First-principles data

## α-cristobalite SiO2(101) with 4.9 single silanols per nm², band of the O-H stretch of weakly hydrogen-bonded OH bonded to Si (2 modes per cell) at the reacting site before the step O-Ru(C5H5)* + HCOOH → O-Ru(O2CH)* + CpH (earlier: RuCp2 binds at O-H and loses Cp as CpH), 1.6 nm² cell
r2SCAN+rVV10 results
remark: such values missed their lab check in r2SCAN+rVV10; rough for a hydrogen-bonded group
ν_anh (Morse estimate): 3480 cm^-1